* LuScO<sub>3</sub> (lutetium scandate) (space group Pnma, no. 62), (100)-oriented surface, 8.4 Å film: HSE12 theoretical bandgap energy 4.88 eV
* FH<sub>2</sub>K<sub>2</sub>Rb(110) (space group I4/mmm, no. 139), 5.6 Å film: HSE06 theoretical bandgap energy 3.66 eV
* FeK<sub>2</sub>O<sub>4</sub>Tl (space group I-4, no. 82): GW (G₀W₀@r2SCAN) (remark: not the ground state) theoretical bandgap energy 1.54 eV
* Ti3MoC4 (space group R-3m): HSEsol theoretical bandgap energy 0.00 eV
* CrNi4 (space group I4/m), (110) surface, 7.8 Å film: HLE17 theoretical bandgap energy 0.00 eV
* Ag<sub>2</sub>GaZn<sub>8</sub> (space group C2/m, no. 12): HISS theoretical bandgap energy 0.00 eV
* AlAs<sub>3</sub>In<sub>2</sub>(10-10) (space group P6<sub>3</sub>mc, no. 186), 7.3 Å film: HSE06 theoretical bandgap energy 1.61 eV
* MoReSe<sub>4</sub> (space group Pmmn, no. 59), atomically thin sheet, 4 layers: MS-PBEl theoretical bandgap energy 0.00 eV